{"formula": "hydroxylated m-ZrO2(-111) surface (4.5 bridging OH/nm²)", "case": "reaction OH* + aniline → NHPh* + H2O, 1.33 nm² supercell, gas pressure 10 Pa", "xc": "transition-state theory on HSE06-D3(BJ)//r2SCAN+rVV10", "remark": "r2SCAN+rVV10 missed its lab check on sticking probabilities", "log10 of the reactive sticking coefficient at 250 °C": -0.1}
{"formula": "bare amorphous InGaZnO4 substrate", "case": "O atom (bonded to C, and to Zn of the surface; accepting an H bond from O) of intact adsorbed hexafluoroacetylacetone (enol), coverage 0.86 × 10¹⁴ cm⁻²", "xc": "r2SCAN ΔSCF on r2SCAN+rVV10 geometries", "remark": "its lab check passed, but had no case like this; one small patch, and a learned potential made the glass; at best metastable, as a reacted form is lower; a bond of the surface opens", "O 1s XPS binding energy referred to the vacuum level of the surface before adsorption and calibrated to a single measured peak [eV]": 538.02, "XPS chemical shift of O 1s from the substrate component [eV]": 1.99, "O 1s CLS in the initial-state approximation, relative to the substrate peak [eV]": 0.98, "final-state (screening) contribution to the O 1s binding energy shift from the substrate line [eV]": 1.01}
{"formula": "a-Al2O3 with a surface OH coverage of 7.2 per nm²", "case": "reaction OH* + pyrrole → NC4H4* + H2O, cell footprint 1.11 nm²", "xc": "ωB97M-V//r2SCAN+rVV10", "remark": "r2SCAN+rVV10 missed its lab check on barriers; includes a surface proton's move; one patch of a glass that a learned potential made; other bonds change too; the slab has a lower form", "transition-state energy relative to the adsorbed state [eV]": 1.08}
{"formula": "amorphous SiO2 with 4.1 Si-CH3 per nm²", "case": "C atom (in C5H8O2; bonded to 3 H and C; one of 2 alike) of reacted acetylacetone (enol) (turned into C6H11O2 (with CH3 from the slab, on Si)), coverage 0.69 per nm²", "xc": "PBEsol ΔSCF on r2SCAN+rVV10 geometries", "remark": "its lab check passed, but had no case like this; one small patch, and a learned potential made the glass; other products may be lower", "C 1s XPS binding energy referred to the vacuum level of the surface before adsorption and calibrated to a single measured peak [eV]": 289.81}
{"formula": "Pbca ZrO2 with 6.25% Al cation-site substitution, 1.56% compensating O-site vacancies and 3.12% uncompensated O-site vacancies", "case": "cell and ions relaxed to zero stress, single Zr30Al2O61 SQS cell", "xc": "DFT-PBEsol", "remark": "not checked against measurements", "shortest axis of the pseudocubic unit cell [Å]": 5.010, "intermediate-length cell edge in the pseudocubic setting [Å]": 5.045, "long-axis lattice parameter of the pseudocubic cell [Å]": 5.204}
{"formula": "the reaction C2H5* + O* → C2H4* + OH* on Ru(10-15)", "xc": "RPBE//rev-vdW-DF2", "reaction barrier referenced to the separately adsorbed reactants [eV]": 1.30}
{"formula": "hydroxylated m-HfO2(-111) (2.3 terminal OH/nm², 2.3 bridging OH/nm²)", "case": "reaction O-H* + HfCl4 → O-HfCl3* + HCl, 1.31 nm² supercell, gas pressure 10 Pa", "xc": "transition-state theory on optB88-vdW//r2SCAN+rVV10", "remark": "r2SCAN+rVV10 missed its lab check on sticking probabilities; the saddle may be that of another motion; with estimated vibrations", "log10 of the site-normalized net reaction rate in s⁻¹ at 150 °C, with competing channels neglected": 3.6, "log10 of the site-normalized net reaction rate in s⁻¹ at 250 °C, with competing channels neglected": 4.1, "log10 of the site-normalized net reaction rate in s⁻¹ at 350 °C, with competing channels neglected": 4.1, "log10 of the site-normalized net reaction rate in s⁻¹ at 450 °C, with competing channels neglected": 4.0}
{"formula": "amorphous In-Zn oxide (In:Zn = 2:1)", "case": "O atom (bonded to 1 In and 3 Zn; 3.33 Å from the defect) at an O vacancy holding one H (charge +1; as H on metal; the missing O was bonded to 3 In and 1 Zn; nearest metals Zn at 2.2 Å, In at 2.2 Å, In at 2.3 Å, In at 2.3 Å and Zn at 3.4 Å)", "xc": "DFT (r2SCAN)", "remark": "such values missed their lab check; a learned potential made the glass", "¹⁷O quadrupole coupling constant (C_Q) [MHz]": -1.30, "EFG asymmetry parameter η": 0.84}
{"formula": "electron-induced heterolytic cleavage WHCl3 → WCl3⁺ + H⁻ in the gas phase", "xc": "B2GP-PLYP-D3(BJ)//ωB97X-D3(BJ)", "remark": "not checked against measurements; a ground state's spin is unsure", "minimum energy thermochemically required for the reaction at 0 K [eV]": 10.43}
{"formula": "gaseous Ru(CO)(N2)⁺", "case": "quartet, cation of: carbonyl(dinitrogen)ruthenium", "xc": "ωB97X-D3(BJ)", "Ru–C distance [Å]": 1.979, "distance between the central Ru atom and a coordinating N atom [Å]": 2.142, "C–Ru–N valence angle [°]": 180}
{"formula": "Si(100)-(2×1), with one H on each dimer atom, carrying the product of Mo(CO)6 → Mo(CO)5* + CO", "case": "reaction Mo(CO)5* + H2 → Mo(CO)4(H2)* + CO, 1.18 nm² supercell, gas pressure 10 Pa", "xc": "transition-state theory on optB88-vdW//r2SCAN+rVV10", "remark": "not checked against measurements; a lower path may exist; the ligand could probably leave far faster unaided", "log10 of the site-normalized net reaction rate in s⁻¹ at 150 °C, with competing channels neglected": -12.9, "log10 of the site-normalized net reaction rate in s⁻¹ at 250 °C, with competing channels neglected": -9.5, "log10 of the site-normalized net reaction rate in s⁻¹ at 350 °C, with competing channels neglected": -7.1, "log10 of the site-normalized net reaction rate in s⁻¹ at 450 °C, with competing channels neglected": -5.4}
{"formula": "pristine W(110)", "case": "(cyclopentadienyl)tris(dimethylamido)hafnium adsorbed on a full inhibitor layer of butyl(dimethylamino)dimethylsilane (bound by SiMe2(nBu)(NMe2) → SiC8H20N* + ½ H2; 2.0 per nm²), less one molecule per cell,, 1.48 nm² supercell, gas pressure 10 Pa", "xc": "transition-state theory on rev-vdW-DF2//r2SCAN+rVV10", "remark": "not checked against measurements; it binds more strongly between the inhibitors; rates may be too high at low temperature; with estimated vibrations", "log10(θ) at adsorption-desorption equilibrium for the intact molecule, 250 °C, reactions ignored": -8.3}